(0001) cleavage of hexagonal aluminum nitride (AlN) (P63mc) (wurtzite structure, cut between atomic planes 1.90 Å apart, with Al outermost on one side and N on the other) was studied in PBEsol on rescaled r²SCAN geometries (remark: not checked against measurements), where its peak traction (in rigid separation, estimated at r2SCAN's peak opening) equals 48.2 GPa.

(210) cleavage of cubic sodium chloride (NaCl) (Fm-3m) (cut between atomic planes 1.25 Å apart, with Na and Cl outermost on both sides) was studied in r²SCAN+rVV10 on r²SCAN geometries (remark: not checked against measurements; may be a few % off, from the grid), where its peak traction (in rigid separation, estimated at r2SCAN's peak opening) equals 4.74 GPa.